Computed values

Q: What does mBEEF give for Pd4Zr2HfAs4 in Pm (+2.25% [001] uniaxial strain) (remark: doubtful: the average over energy may be far from the value at the Fermi level itself, and can even change the other way)?
A: The mean density of states in a window of roughly ±0.4 eV centred on EF is 0.213 states/eV per atom.